[DFT-PBEsol] V5RuGe2 (P-4m2): bulk modulus B = 221 GPa
[DFT-PBEsol] CaAlSnH (P3m1): bulk modulus B = 46 GPa
[DFT-PBEsol] Li2AcBSeS3 (Cm): bulk modulus B = 64 GPa
[DFT-PBEsol] In3Al3P5Sb (P3m1): bulk modulus B = 67 GPa
[DFT-PBEsol] Cs3Rb3H3BrCl2 (Cm): bulk modulus B = 12 GPa
[MACE-MPA-0 (machine-learned potential)] Ni7Ag (Fm-3m): bulk modulus B = 186 GPa
[PET-MAD-S 1.6 (machine-learned potential)] MgCd2BeTe4 (Pm): bulk modulus B = 40 GPa
[rVV10] SrCdAsI (R-3m): bulk modulus B = 26 GPa
[SevenNet-0 (machine-learned potential)] CaMg2P2O8 (R-3): bulk modulus B = 66 GPa
[DFT-PBEsol] alpha-silver aluminium oxide: bulk modulus B = 171 GPa
[PET-OMAD-S (machine-learned potential)] LiYPtSn (F-43m): bulk modulus B = 98 GPa
[MACE-MPA-0 (machine-learned potential)] MgZnZr2Rh2 (Imma): bulk modulus B = 103 GPa